Computed values

Crystal & Symmetry & Case & Method & Long-wave refractive index by independent particles & Long-wave birefringence by independent particles \\
\hline
NaLuTe$_2$ & R-3m & gap: HSE06, wavelength: 589, thickness: 500 & r2SCAN with independent particles and HSE06's gap, at long wavelengths & 2.55 & 0.162 \\